r2SCAN+rVV10 predicts that AuIrTe4 (P2/m) has an Au 5d contribution to N(E$_F$) in states per eV per Au atom of 0.092, an Ir 5d contribution to N(E$_F$) in states per eV per Ir atom of 0.11, a Te 5s contribution to N(E$_F$) in states per eV per Te atom of 0.010 and a Te 5p contribution to N(E$_F$) in states per eV per Te atom of 0.14.

r²SCAN gives In5Sb (Cmmm) an In 5s contribution to N(E$_F$) in states per eV per In atom of 0.086, an In 5p contribution to N(E$_F$) in states per eV per In atom of 0.42, a Sb 5s contribution to N(E$_F$) in states per eV per Sb atom of 0.045 and a Sb 5p contribution to N(E$_F$) in states per eV per Sb atom of 0.42.

r²SCAN gives tetragonal NaMgZnF$_6$ (sodium magnesium zinc fluoride) (P4$_2$nm, #102) a Zn 3d contribution to N(E$_F$) in states per eV per Zn atom of 1.69 and a F 2p contribution to N(E$_F$) in states per eV per F atom of 0.86.

r²SCAN gives monoclinic Fe-Pt-Zn compound FePt$_8$Zn$_2$ (C2/m, #12) a Fe 3d contribution to N(E$_F$) in states per eV per Fe atom of 1.02, a Pt 5d contribution to N(E$_F$) in states per eV per Pt atom of 0.82 and a Zn 3d contribution to N(E$_F$) in states per eV per Zn atom of 0.013.

r²SCAN gives La2Pd15Ag2 (R-3m) a La 5d contribution to N(E$_F$) in states per eV per La atom of 0.26, a La 4f contribution to N(E$_F$) in states per eV per La atom of 0.027, a Pd 4d contribution to N(E$_F$) in states per eV per Pd atom of 1.07 and an Ag 4d contribution to N(E$_F$) in states per eV per Ag atom of 0.058.

r²SCAN gives Nb4Mn5Al (P4/mmm) a Nb 4d contribution to N(E$_F$) in states per eV per Nb atom of 0.37, a Mn 3d contribution to N(E$_F$) in states per eV per Mn atom of 0.33 and an Al 3p contribution to N(E$_F$) in states per eV per Al atom of 0.21.

r²SCAN predicts that orthorhombic Ba-Au-Zn compound BaAuZn (Immm, #71) has a Ba 5d contribution to N(E$_F$) in states per eV per Ba atom of 0.84, an Au 5d contribution to N(E$_F$) in states per eV per Au atom of 0.049 and a Zn 3d contribution to N(E$_F$) in states per eV per Zn atom of 0.005.

r²SCAN predicts that orthorhombic La-Ni-Zn compound La$_2$NiZn$_5$ (Cmcm, #63) has a La 5d contribution to N(E$_F$) in states per eV per La atom of 1.06, a La 4f contribution to N(E$_F$) in states per eV per La atom of 0.12, a Ni 3d contribution to N(E$_F$) in states per eV per Ni atom of 0.39 and a Zn 3d contribution to N(E$_F$) in states per eV per Zn atom of 0.009.

r²SCAN predicts that orthorhombic Ca-Pt-Ga compound Ca$_2$Pt$_2$Ga (Immm, #71) has a Ca 3d contribution to N(E$_F$) in states per eV per Ca atom of 0.21, a Pt 5d contribution to N(E$_F$) in states per eV per Pt atom of 0.18, a Ga 4s contribution to N(E$_F$) in states per eV per Ga atom of 0.048 and a Ga 4p contribution to N(E$_F$) in states per eV per Ga atom of 0.75.

r²SCAN predicts that rhombohedral Ti-Rh-Ir compound Ti$_4$RhIr$_2$ (R$\bar{3}$m, #166) has a Ti 3d contribution to N(E$_F$) in states per eV per Ti atom of 0.72, a Rh 4d contribution to N(E$_F$) in states per eV per Rh atom of 0.25 and an Ir 5d contribution to N(E$_F$) in states per eV per Ir atom of 0.13.

r²SCAN predicts that tetragonal Sc-Mo-Mn compound Sc$_2$MoMn (P4mm, #99) has a Sc 3d contribution to N(E$_F$) in states per eV per Sc atom of 0.98, a Mo 4d contribution to N(E$_F$) in states per eV per Mo atom of 0.50 and a Mn 3d contribution to N(E$_F$) in states per eV per Mn atom of 0.79.

r²SCAN gives Ti4Ni2Zn5 (P2/m) a Ti 3d contribution to N(E$_F$) in states per eV per Ti atom of 1.07, a Ni 3d contribution to N(E$_F$) in states per eV per Ni atom of 0.39 and a Zn 3d contribution to N(E$_F$) in states per eV per Zn atom of 0.013.

r²SCAN gives tetragonal Li-W-Rh compound Li$_3$WRh$_4$ (I4/mmm, #139) a W 5d contribution to N(E$_F$) in states per eV per W atom of 0.42 and a Rh 4d contribution to N(E$_F$) in states per eV per Rh atom of 0.41.

r2SCAN+rVV10 gives orthorhombic Hg$_2$InBr (mercury indium bromide) (Cmcm, #63) a Hg 5d contribution to N(E$_F$) in states per eV per Hg atom of 0.002, an In 5s contribution to N(E$_F$) in states per eV per In atom of 0.011, an In 5p contribution to N(E$_F$) in states per eV per In atom of 0.074 and a Br 4p contribution to N(E$_F$) in states per eV per Br atom of 0.018.

r²SCAN predicts that tetragonal Ni$_4$La$_2$GeP$_3$ (P$\bar{4}$m2, #115) has a La 5d contribution to N(E$_F$) in states per eV per La atom of 0.41, a La 4f contribution to N(E$_F$) in states per eV per La atom of 0.091, a Ni 3d contribution to N(E$_F$) in states per eV per Ni atom of 0.62, a Ge 4s contribution to N(E$_F$) in states per eV per Ge atom of 0.092, a Ge 4p contribution to N(E$_F$) in states per eV per Ge atom of 0.24 and a P 3p contribution to N(E$_F$) in states per eV per P atom of 0.33.

r²SCAN predicts that monoclinic Ti$_3$NiPd$_3$As$_4$ (titanium nickel palladium arsenide) (Pm, #6) has a Ti 3d contribution to N(E$_F$) in states per eV per Ti atom of 0.38, a Ni 3d contribution to N(E$_F$) in states per eV per Ni atom of 0.19, a Pd 4d contribution to N(E$_F$) in states per eV per Pd atom of 0.080, an As 4s contribution to N(E$_F$) in states per eV per As atom of 0.004 and an As 4p contribution to N(E$_F$) in states per eV per As atom of 0.073.

r²SCAN gives MgPt4In3 (I4/mmm) a Pt 5d contribution to N(E$_F$) in states per eV per Pt atom of 0.21, an In 5s contribution to N(E$_F$) in states per eV per In atom of 0.063 and an In 5p contribution to N(E$_F$) in states per eV per In atom of 0.25.

r²SCAN gives MnPd4In (C2/m) a Mn 3d contribution to N(E$_F$) in states per eV per Mn atom of 0.21, a Pd 4d contribution to N(E$_F$) in states per eV per Pd atom of 0.23, an In 5s contribution to N(E$_F$) in states per eV per In atom of 0.12 and an In 5p contribution to N(E$_F$) in states per eV per In atom of 0.31.

r²SCAN predicts that hexagonal Ca$_2$Mg$_3$Zn$_3$Ge$_3$ (calcium magnesium zinc germanide) (P$\bar{6}$2m, #189) has a Ca 3d contribution to N(E$_F$) in states per eV per Ca atom of 0.33, a Zn 3d contribution to N(E$_F$) in states per eV per Zn atom of 0.005, a Ge 4s contribution to N(E$_F$) in states per eV per Ge atom of 0.007 and a Ge 4p contribution to N(E$_F$) in states per eV per Ge atom of 0.25.

r²SCAN gives trigonal VMoC (vanadium molybdenum carbide) (P3m1, #156) a V 3d contribution to N(E$_F$) in states per eV per V atom of 0.77, a Mo 4d contribution to N(E$_F$) in states per eV per Mo atom of 0.57 and a C 2p contribution to N(E$_F$) in states per eV per C atom of 0.049.

r²SCAN gives Hf5Ge4 (Pnma) a Hf 5d contribution to N(E$_F$) in states per eV per Hf atom of 0.54, a Ge 4s contribution to N(E$_F$) in states per eV per Ge atom of 0.008 and a Ge 4p contribution to N(E$_F$) in states per eV per Ge atom of 0.083.

r²SCAN gives tetragonal LaPd$_4$As$_2$ (lanthanum palladium arsenide) (P4$_2$/mnm, #136) a La 5d contribution to N(E$_F$) in states per eV per La atom of 0.53, a La 4f contribution to N(E$_F$) in states per eV per La atom of 0.11, a Pd 4d contribution to N(E$_F$) in states per eV per Pd atom of 0.49, an As 4s contribution to N(E$_F$) in states per eV per As atom of 0.040 and an As 4p contribution to N(E$_F$) in states per eV per As atom of 0.64.

r²SCAN predicts that hexagonal TaMnP (tantalum manganese phosphide) (P$\bar{6}$2m, #189) has a Ta 5d contribution to N(E$_F$) in states per eV per Ta atom of 0.51, a Mn 3d contribution to N(E$_F$) in states per eV per Mn atom of 0.58 and a P 3p contribution to N(E$_F$) in states per eV per P atom of 0.068.

r²SCAN predicts that monoclinic Zr$_4$V$_2$In$_3$C$_3$ (zirconium vanadium indium carbide) (C2/c, #15) has a Zr 4d contribution to N(E$_F$) in states per eV per Zr atom of 0.48, a V 3d contribution to N(E$_F$) in states per eV per V atom of 1.16, an In 5s contribution to N(E$_F$) in states per eV per In atom of 0.017, an In 5p contribution to N(E$_F$) in states per eV per In atom of 0.13 and a C 2p contribution to N(E$_F$) in states per eV per C atom of 0.042.